Computed values

At the DFT code (r²SCAN) level, Cd-doped (10^16.15 cm⁻³) GaSe alloyed with 30% InSe and grown at 510 °C with an anion share of 1 (remark: an upper limit) shows a log10 of the compensating charge per cm³ of 12.
According to our DFT code (r²SCAN), magnesium-doped AlN with a dopant concentration of 10^16.2 cm⁻³, annealed at 1250 °C after growth at 1250 °C, an anion share of 1 and a hydrogen partial pressure of 10^0 bar (remark: hydrogen from H2 or its compound with the anion, whichever gives it the lower chemical potential; an upper limit) has a log10 of the compensating charge per cm³ of 12.
According to our DFT code (r²SCAN), Ge grown at 550 °C and doped with Ga to 10^20.41 cm⁻³ (remark: an upper limit) has a log10 of the compensating charge per cm³ of 12.
According to our DFT code (r²SCAN), ZnTe doped to 10^17.5 atoms/cm³ with phosphorus and to 10^17.5 atoms/cm³ with sulfur (grown at 500 °C, anion share 1) (remark: an upper limit) has a log10 of the compensating charge per cm³ of 12.
At the HSE (33% exact exchange) defect energies in mass action level, InP containing 10^15.5 Mg atoms/cm³, grown at 600 °C and anion richness 0.7 (0 = anion-poor, 1 = anion-rich) (remark: an upper limit) shows a log10 of the compensating charge per cm³ of 12.
According to our DFT code (r²SCAN), GaAs containing 10^18 Zn atoms/cm³, grown at 650 °C and anion richness 0.5 (0 = anion-poor, 1 = anion-rich) (remark: an upper limit) has a log10 of the compensating charge per cm³ of 12.
At the VASP (PBEsol) level, diamond (C) containing 10^18.4 Be atoms/cm³ after growth at 1700 °C (remark: an upper limit) shows a log10 of the compensating charge per cm³ of 12.
At the DFT code (r²SCAN) level, lithium-doped SnS with a dopant concentration of 10^18.5 cm⁻³, annealed at 250 °C after growth at 350 °C, an anion share of 1 and a hydrogen partial pressure of 10^−2 bar (remark: hydrogen from H2 or its compound with the anion, whichever gives it the lower chemical potential; an upper limit) shows a log10 of the compensating charge per cm³ of 12.
At the DFT code (r²SCAN) level, As-doped (10^18.2 cm⁻³) ZnTe alloyed with 10% CdTe and grown at 800 °C with an anion share of 0.4 (remark: an upper limit) shows a log10 of the compensating charge per cm³ of 12.
At the VASP (PBEsol with hybrid band edges) level, WSe2 containing 10^20.25 Nb atoms/cm³, grown at 600 °C and anion richness 0.15 (0 = anion-poor, 1 = anion-rich) (remark: an upper limit) shows a log10 of the compensating charge per cm³ of 12.
According to VASP (PBEsol), WS2, doped with 10^20.5 cm⁻³ Nb, grown at 1100 °C with anion share 0.8 (remark: an upper limit) has a log10 of the compensating charge per cm³ of 12.
At the DFT code (r²SCAN) level, GaAs, doped with 10^16.4 cm⁻³ Mg, grown at 500 °C with anion share 0.2 and 10^−1 bar of hydrogen, annealed at 400 °C (remark: an upper limit) shows a log10 of the compensating charge per cm³ of 12.
According to HSE (33% exact exchange) defect energies with mass action, CuI containing 10^15 Zn atoms/cm³, grown at 200 °C and anion richness 0.85 (0 = anion-poor, 1 = anion-rich) (remark: an upper limit) has a log10 of the compensating charge per cm³ of 12.
According to our DFT code (r²SCAN), boron-doped silicon with a dopant concentration of 10^19.1 cm⁻³, grown at 1000 °C under a hydrogen partial pressure of 10^−2.5 bar and subsequently annealed at 400 °C (remark: an upper limit) has a log10 of the compensating charge per cm³ of 12.